YCs$_{3}$F$_{6}$ (Fm$\bar{3}$m, no. 225) / HSE06+SOC / calculated band gap: 7.73 eV
CdHgSTe (R3m, no. 160) / SevenNet-0 (machine-learned potential) / volume: 31.6 Å³/atom